DFT results

Q: What does PBEsol on r2SCAN geometries give for Zn dissolved in ruthenium monoaluminide (Pm-3m, no. 221) (rich limits set by the pure elements or spontaneous vacancies, ignoring other compounds) (remark: the same calculation in r2SCAN missed its lab check; this route is in doubt)?
A: The Ru-rich equilibrium activation enthalpy of diffusion via V_Ru, with its most stable site as the zero of energy is 4.07 eV, the Q (V_Al mechanism, equilibrium, Ru-rich, from the most stable site) is 5.65 eV, the Q (V_Ru mechanism, equilibrium, Al-rich, from the most stable site) is 2.78 eV and the Al-rich equilibrium activation enthalpy of diffusion via V_Al, with its most stable site as the zero of energy is 9.38 eV.